Simulation summary

tetragonal BaCu2P2 (I4/mmm, #139)
functional: PET-OMAD-S (machine-learned potential)
elastic tensor component C44: 46.53 GPa
ν (Hill average): 0.297
speed of sound (longitudinal, polycrystalline): 4.301 km s⁻¹
shear sound speed (polycrystalline): 2.313 km s⁻¹
ΘD (elastic): 290.8 K

tetragonal ordered AlAs0.5Sb0.5 (P-4m2, #115)
functional: PET-MAD-S 1.6 (machine-learned potential)
elastic tensor component C44: 43.85 GPa
ν (Hill average): 0.259
Vickers hardness predicted by an empirical model: 5.018 GPa
speed of sound (longitudinal, polycrystalline): 5.065 km s⁻¹
shear sound speed (polycrystalline): 2.889 km s⁻¹
ΘD (elastic): 322.1 K

K2LiP (R3m)
functional: PBEsol
elastic tensor component C44: 5.32 GPa
ν (Hill average): 0.202

trigonal K3Ta2SbO9 (P-3m1, #164)
functional: MACE-MPA-0 (machine-learned potential)
elastic tensor component C44: 125.0 GPa
ν (Hill average): 0.220
speed of sound (longitudinal, polycrystalline): 7.023 km s⁻¹
shear sound speed (polycrystalline): 4.206 km s⁻¹
ΘD (elastic): 588.8 K

rhombohedral Cd4SSe2Te (R3m, #160)
functional: MACE-MPA-0 (machine-learned potential)
elastic tensor component C44: 11.62 GPa
ν (Hill average): 0.348
speed of sound (longitudinal, polycrystalline): 3.324 km s⁻¹
shear sound speed (polycrystalline): 1.606 km s⁻¹
ΘD (elastic): 171.5 K

tetragonal PtO
functional: PET-OMAD-S (machine-learned potential)
elastic tensor component C44: 42.31 GPa
ν (Hill average): 0.408
speed of sound (longitudinal, polycrystalline): 4.282 km s⁻¹
shear sound speed (polycrystalline): 1.691 km s⁻¹
ΘD (elastic): 244.7 K

tetragonal Ag2HgSnSe4 (I-42m, #121)
functional: PET-MAD-S 1.6 (machine-learned potential)
elastic tensor component C44: 15.77 GPa
highest Γ-point phonon frequency of the simulation cell: 214.9 1/cm
ν (Hill average): 0.399
speed of sound (longitudinal, polycrystalline): 3.107 km s⁻¹
shear sound speed (polycrystalline): 1.276 km s⁻¹
ΘD (elastic): 141.2 K

tetragonal KLiWO4 (I-4, #82)
functional: PET-OMat-S (machine-learned potential)
elastic tensor component C44: 14.31 GPa
ν (Hill average): 0.223
speed of sound (longitudinal, polycrystalline): 3.147 km s⁻¹
shear sound speed (polycrystalline): 1.880 km s⁻¹
ΘD (elastic): 234.3 K

tetragonal AgCu2SiS4 (I-42m, #121)
functional: PET-MAD-S 1.6 (machine-learned potential)
elastic tensor component C44: 32.05 GPa
ν (Hill average): 0.360
speed of sound (longitudinal, polycrystalline): 4.909 km s⁻¹
shear sound speed (polycrystalline): 2.297 km s⁻¹
ΘD (elastic): 290.2 K

tetragonal Hf2TaInC (P4/mmm, #123)
functional: PBEsol
elastic tensor component C44: 57.41 GPa
ν (Hill average): 0.318
speed of sound (longitudinal, polycrystalline): 4.529 km s⁻¹
shear sound speed (polycrystalline): 2.338 km s⁻¹
ΘD (elastic): 301.7 K

tetragonal ScTiS (P4/nmm, #129)
functional: SevenNet-0 (machine-learned potential)
elastic tensor component C44: 20.22 GPa
ν (Hill average): 0.340

trigonal CsGeAs (P3m1, #156)
functional: PET-OMat-S (machine-learned potential)
elastic tensor component C44: 13.85 GPa
ν (Hill average): 0.358
speed of sound (longitudinal, polycrystalline): 2.708 km s⁻¹
shear sound speed (polycrystalline): 1.272 km s⁻¹
ΘD (elastic): 133.7 K

tetragonal MgCaTe2 (P4/mmm, #123)
functional: PET-OMAD-S+D3(BJ) (machine-learned potential)
elastic tensor component C44: 21.03 GPa
ν (Hill average): 0.217
speed of sound (longitudinal, polycrystalline): 4.195 km s⁻¹
shear sound speed (polycrystalline): 2.520 km s⁻¹
ΘD (elastic): 275.9 K

tetragonal ZrZnIn2 (P4/mmm, #123)
functional: PET-OMat-S (machine-learned potential)
elastic tensor component C44: 47.85 GPa
ν (Hill average): 0.266
speed of sound (longitudinal, polycrystalline): 4.226 km s⁻¹
shear sound speed (polycrystalline): 2.388 km s⁻¹
ΘD (elastic): 289.0 K

Sc2AlGa (Fm-3m)
functional: LDA
elastic tensor component C44: 88.84 GPa
ν (Hill average): 0.305

cubic HfAuAgZn (F-43m, #216)
functional: PBEsol
elastic tensor component C44: 58.15 GPa
ν (Hill average): 0.423